PtY₄PTe₂ (No. 10) by r2SCAN+rVV10 -> wavelength (dip in reflectance) 700 nm, reflectance (dip in reflectance) 20 %
Sn₂Pd₃ (No. 72) by DFT (r2SCAN) -> states at Fermi level with spin-orbit coupling 0.41 per eV per atom
NiZrHf (No. 8) by DFT (r2SCAN) -> interband ε2 (3 eV) 15, interband ε2 (5 eV) 9.1
rock salt NaI by r2SCAN+rVV10 -> distance to the next valence band 0.00 eV
SnNp₃Cs₃Se₈ (No. 166) by r2SCAN+rVV10 -> magnetisation 0.24 T, spin polarisation at Fermi level 33 %
K2MgWO2(PO4)2 (P41212) by DFT (r2SCAN) -> electrons per atom (filled shells, O 2p) 5.0, band centre from the valence band top (filled shells, O 2p) -2.48 eV
Ta4Ru5In (P4/mmm) by DFT (r2SCAN) -> mean interband ε2 from 800 to 2500 nm 31
C₁₅H₁₃NO₅S (No. 2) by r2SCAN+rVV10 -> electrons per atom (filled shells, C 2p) 2.8, band centre from the valence band top (filled shells, C 2p) -5.04 eV, electrons per atom (filled shells, H 1s) 0.7, band centre from the valence band top (filled shells, H 1s) -5.78 eV, electrons per atom (filled shells, O 2p) 4.4, band centre from the valence band top (filled shells, O 2p) -3.74 eV